Relaxed structures from a DFT study of the gas-phase protolysis Sb(N(CH3)2)3 + CH3OH → Sb(N(CH3)2)2(CH3O) + HN(CH3)2

They can include metastable forms and fragments. Learned potentials proposed many of the starting structures.

A free molecule (5 C, 15 H, 2 N, 1 O and 1 Sb atoms, singlet), relaxed in ωB97X-D3(BJ):
24
pbc="F F F"
Sb 0.433 1.246 -0.733
C 0.881 -1.691 0.028
H 1.67 -1.931 0.768
H 0.709 -2.599 -0.581
H -0.047 -1.465 0.573
N 1.251 -0.57 -0.808
C 2.482 -0.757 -1.546
H 2.701 0.127 -2.167
H 3.351 -0.92 -0.878
H 2.415 -1.63 -2.224
C -2.275 1.459 0.464
H -3.02 0.912 1.07
H -2.836 2.097 -0.251
H -1.71 2.116 1.142
N -1.377 0.523 -0.191
C -2.052 -0.323 -1.158
H -1.327 -0.982 -1.66
H -2.593 0.252 -1.939
H -2.795 -0.967 -0.653
C 0.824 0.984 2.182
H 1.649 0.25 2.134
H -0.128 0.427 2.244
H 0.943 1.575 3.105
O 0.853 1.868 1.079

The products' complex (7 C, 22 H, 3 N, 1 O and 1 Sb atoms, singlet), relaxed in ωB97X-D3(BJ):
34
pbc="F F F"
Sb -0.524 0.605 -0.318
C 2.538 1.416 -1.731
H 2.635 0.332 -1.891
H 1.876 1.813 -2.519
H 3.53 1.894 -1.846
N 1.929 1.659 -0.433
C 1.801 3.068 -0.09
H 1.111 3.55 -0.802
H 2.764 3.614 -0.123
H 1.369 3.154 0.917
C 0.068 -1.89 -1.853
H -0.699 -1.368 -2.448
H 0.902 -2.146 -2.537
H -0.382 -2.844 -1.51
N 0.512 -1.06 -0.76
C 1.508 -1.652 0.094
H 1.724 -0.986 0.942
H 2.457 -1.844 -0.45
H 1.177 -2.625 0.515
C -2.287 -1.754 0.663
H -2.966 -2.402 0.073
H -2.655 -1.762 1.71
H -1.29 -2.216 0.653
N -2.221 -0.423 0.112
C -3.486 0.273 0.1
H -3.371 1.271 -0.357
H -3.903 0.422 1.118
H -4.249 -0.274 -0.488
C -0.483 0.181 2.62
H -1.577 0.328 2.585
H -0.104 0.632 3.553
H -0.294 -0.909 2.665
O 0.18 0.784 1.532
H 2.41 1.159 0.304

The reactants' complex (7 C, 22 H, 3 N, 1 O and 1 Sb atoms, singlet), relaxed in ωB97X-D3(BJ):
34
pbc="F F F"
Sb -0.178 0.342 -1.678
C 0.447 -2.362 -2.697
H 1.351 -2.985 -2.832
H -0.42 -3.05 -2.624
H 0.321 -1.761 -3.613
N 0.582 -1.504 -1.537
C 0.743 -2.235 -0.295
H 0.885 -1.552 0.552
H -0.128 -2.882 -0.07
H 1.635 -2.887 -0.35
C -1.948 -0.308 0.721
H -0.971 -0.351 1.219
H -2.33 -1.345 0.632
H -2.641 0.243 1.386
N -1.846 0.355 -0.563
C -3.112 0.453 -1.262
H -3.584 -0.536 -1.439
H -3.833 1.062 -0.685
H -2.978 0.942 -2.241
C 2.412 0.998 -0.458
H 2.67 -0.028 -0.758
H 3.001 1.25 0.441
H 2.719 1.689 -1.269
N 0.983 1.08 -0.153
C 0.595 2.448 0.195
H -0.482 2.485 0.413
H 0.817 3.179 -0.609
H 1.142 2.777 1.096
C 0.599 0.865 3.404
H -0.457 1.097 3.169
H 1.154 1.821 3.474
H 0.628 0.386 4.395
O 1.174 -0.024 2.471
H 1.049 0.34 1.567
